1. BeZn2F6 [C222]: GLLB-SC conduction-band effective mass 0.84 mₑ
2. HfOS [P2₁3, No. 198], chlorine replacing sulfur, site fraction 1/8: MACE-MPA-0 (machine-learned potential) substitution energy E_sub 0.0 eV